First-principles data

[harmonic transition-state theory on r2SCAN+rVV10//rev-vdW-DF2] decomposition CH₃C(O)CHC(CH₂)O* → CH₂C(O)CHC(CH₂)O* + H* over Si-terminated PtSi(011), indexed with b < a < c (remark: the same calculation in rev-vdW-DF2 missed its lab check on barriers; the barrier may be too low, as DFT didn't follow the whole path): log10(kf/s⁻¹) at 200 °C = 6.2, log10(kf/s⁻¹) at 300 °C = 7.3, log10(kf/s⁻¹) at 400 °C = 8.0, log10 of the site-normalized backward rate constant in s⁻¹ at unit coverages, 300 °C = 3.3